DFT results

[GGA-PBE] tetragonal perovskite PbTiO₃: static dielectric constant = 33.2; vs experiment: static permittivity 200 (perovskite, approximate value)
[PBEsol+D3] SnSSe (P6₃mc), 2D form, 4 ML (remark: doubtful): ionization energy = 6.28 eV
[PET-OMat-S (machine-learned potential)] MnP-type PtGe (Pnma), (100) surface, 5.8 Å film: surface energy = 1.10 J/m²
[WC] B1 CdO(001), film 14.1 angstroms in thickness: work function = 4.97 eV